First-principles data

Task: estimate the rVV10 result for a freestanding sheet of SnGeS3 (space group P2_1/c) (1L).
Answer: ionization potential 5.82 eV

Q: What does HLE16 give for a sheet of HBiSe2O6 (space group Cmc21) (3 layers) (remark: doubtful)?
A: The ionization potential is 6.71 eV.

Q: What does mBEEF give for the (001) surface of CuZrF6 (space group C2/m) (12.4 Å film)?
A: The ionization potential is 8.42 eV.

Task: estimate the DFT-PBEsol result for a thin film exposing the (11-20) face of Rb3HCl2 (~9 Å thick ({110} of the parent cubic lattice), outermost Rb replaced by K).
Answer: ionization potential 3.86 eV

Task: estimate the DFT-HSE06 result for the (010) surface of CuAlSTe (space group Cc) (7.9 Å film).
Answer: ionization potential 5.83 eV

Q: What does DFT-HSE06 give for the Y4N2STe2 (1 1 0) surface (space group C2/m) (11.1 Å slab)?
A: The ionization potential is 5.28 eV.

Q: What does r²SCAN+rVV10 give for a sheet of TlCdFBr2 (space group P21/m) (1 layer)?
A: The ionization potential is 6.91 eV.

Q: What does r²SCAN+D3(BJ) give for a freestanding sheet of V2SnPt2Se10 (space group Cm) (2L)?
A: The ionization potential is 5.68 eV.

Q: What does HISS give for the (110) surface of NaBi3O4Br2 (space group Amm2) (7.8 Å film)?
A: The ionization potential is 6.37 eV.

Task: estimate the DFT (LDA) result for a freestanding sheet of SbS2.
Answer: ionization potential 5.04 eV

Task: estimate the r²SCAN+rVV10 result for a freestanding sheet of SnB2O3F2 (space group P31m) (1L) (remark: doubtful).
Answer: ionization potential 10.56 eV

Task: estimate the DFT (LDA) result for the WAlO4 (1 1 0) surface (space group C2/m) (14.5 Å slab).
Answer: ionization potential 5.70 eV

Q: What does DFT-HSE06 give for the OII-hafnia (0 1 0) surface (4.9 Å slab)?
A: The ionization potential is 8.54 eV.

Task: estimate the r²SCAN+D3(BJ) result for a freestanding sheet of Hf5SSe8Te (space group Cm) (1L).
Answer: ionization potential 5.75 eV

Task: estimate the r²SCAN+rVV10 result for a freestanding sheet of RhPoBr (space group C2/m) (2L).
Answer: ionization potential 5.07 eV

Task: estimate the HSE12 result for a sheet of PdCuBr6 (space group C2/m) (2 layers).
Answer: ionization potential 7.36 eV

Task: estimate the DFT-PBEsol result for the (100) surface of In2Al3P5 (space group C2) (4.4 Å film).
Answer: ionization potential 4.80 eV

Task: estimate the PBEsol+D3(BJ) result for the NaCuC2 (1 1 0) surface (space group P4/mmm) (13.1 Å slab).
Answer: ionization potential 5.23 eV

Task: estimate the DFT-PBEsol result for the CaAuP (11-20) surface (space group P6_3/mmc) (6.3 Å slab).
Answer: ionization potential 4.26 eV

Task: estimate the DFT (LDA) result for a freestanding sheet of GaAlS3 (space group Cmc2_1) (1L).
Answer: ionization potential 6.93 eV

Task: estimate the DFT-HSE06 result for the Zn6S5Se (10-10) surface (space group P31m) (11.4 Å slab).
Answer: ionization potential 6.72 eV

Q: What does DFT-HSE06 give for the Ca2Zr3O8 (1 0 0) surface (space group C2/m) (10.5 Å slab)?
A: The ionization potential is 5.30 eV.

Q: What does DFT-r2SCAN give for the La2YIn3Te6 (0 1 0) surface (space group C2/m) (20.0 Å slab)?
A: The ionization potential is 3.64 eV.

Q: What does r²SCAN+D3(BJ) give for a sheet of Ac2SiBr2 (space group P-3m1) (1 layer)?
A: The ionization potential is 4.74 eV.